Calculated properties

According to r2SCAN, As-doped Σ7 (21$\bar{3}$0)[0001] symmetric tilt grain boundary of hcp Ru (solute at the most compressed Ru site of the GB, 1 atom per 0.61 nm²) (remark: this method missed its lab check) has a segregation energy from a substitutional site in bulk Ru (negative if bound) of -1.56 eV.